DFT results

r²SCAN+rVV10 gives one Xe atom in H12Si108 model of a-Si:H with 10% H (at rest in the lowest-energy site of one cell, centered 2.82 Å from the nearest atom of the pristine glass, shortest contact Xe–Si 3.05 Å) (remark: a learned potential made the glass) a q_Bader(Xe) of -0.02 e, a max. atomic displ. (host atoms) of 0.23 Å and a distortion energy of the glass matrix of 0.34 eV.

HSE06 ΔSCF on r²SCAN+rVV10 geometries predicts that a Cl atom (in Cl3Si; bonded to Si; one of 3 alike) of reacted SiCl4 (split into Cl3Si (on Si) and Cl (on Si)) on bare Si(111), with adatoms and rest atoms (2×2) (adsorbate coverage of 0.65 per nm²) (remark: its lab check passed, but had no case like this; the real surface's full reconstruction is left out; other products may be lower) has a BE(Cl 2p3/2) relative to E_vac of the surface prior to adsorption (single-line experimental calibration) of 204.58 eV.

PBEsol predicts that the band of the antisymmetric deformation of CH3 bonded to O (2 modes per cell) at the reacting site before the step OMe* → O* + CH3* (earlier: OMe is adsorbed alone) on bare Rh(111) (1.0 nm² cell) (remark: such values missed their lab check in r2SCAN+rVV10) has an intensity-weighted mean harmonic frequency of 1399 cm^-1.

r²SCAN+rVV10 predicts that a free-standing (001) film of 6 cation layers cut from antipolar orthorhombic (Pbca) ZrO2 (indexed on a 10.1 × 5.3 × 5.1 Å cell, bare, doped with 1 Ti for Zr per 53 Å² cell, dopants in the middle layers) (remark: not checked against measurements) has an average bond-vector change from doping in the 1-from-surface cation layer, both-face mean of 0.01 Å, an average bond-vector change from doping in the 2-from-surface cation layer, both-face mean of 0.03 Å and an average bond-vector change from doping in the 3-from-surface cation layer, both-face mean of 0.04 Å.

r2SCAN predicts that an O atom (bonded to 2 Ga and 1 Zn; 3.96 Å from the defect) at an O vacancy holding one H (charge -1; as H on metal; the missing O was bonded to 2 Ga and 1 Zn; nearest metals Ga at 1.5 Å, Ga at 1.7 Å, Zn at 2.1 Å, Zn at 3.2 Å and Zn at 3.4 Å) in amorphous In-Ga-Zn-O (In:Ga:Zn = 1:1:2) (remark: such values missed their lab check; a learned potential made the glass; metals trap two of the electrons, and in HSE06 such forms are almost never as stable as charge +1) has an electric quadrupole coupling constant C_Q of the O-17 nucleus of 5.77 MHz and an EFG asymmetry parameter η of 0.29.

r²SCAN ΔSCF on r²SCAN+rVV10 geometries gives a Br atom (bonded to Ir of the surface) of adsorbed atomic Br on p(2×2)-O/Ir(111) (0.25 ML, fcc hollow) (adsorbate coverage of 0.98 per nm²) a Br 3d5/2 binding energy (referenced to the Fermi level, calibrated to one measured line) of 67.33 eV.

harmonic transition-state theory on r²SCAN+rVV10//rev-vdW-DF2 gives Ti(CH3)Cl3* + H* → TiCl3* + CH4* on Al-terminated Al3Ti(110) (remark: the same calculation in rev-vdW-DF2 missed its lab check on barriers; may include the slab's own magnetism; the barrier may be far too high, as the path may not begin at the reactant's lowest pose) a log₁₀(k_−1/s⁻¹), reverse step, per site with θ = 1 for each reacting adsorbate, T = 300 °C of 0.3.

ωB97M-V/SMD//B3LYP-D4 with no outer waters predicts that the aqueous conversion of [Fe(C2H8N2)(OH)(H2O)3]⁺ (distorted octahedral, quintet, ligand bound by 2 amine N) to [Fe(C2H8N2)(OH)(H2O)2]⁺ (trigonal bipyramidal, quintet, ligand bound by 2 amine N) (balanced by liquid water; ligand, in any protonation state: ethylenediamine) (remark: not checked against measurements) has a change in standard Gibbs free energy at 25 °C of -4.5 kJ/mol.